monoclinic Bi<sub>4</sub>Sb<sub>2</sub>Se<sub>4</sub>Te<sub>5</sub> (Cm), nanosheet, number of layers: 1 by HSE06+D3 (remark: doubtful) → ionization potential (IP) 5.6 eV
Cd2Zn2S3Te (R3m), (11-20) surface, 8.1 Å film by r2SCAN meta-GGA → ionization potential (IP) 5.8 eV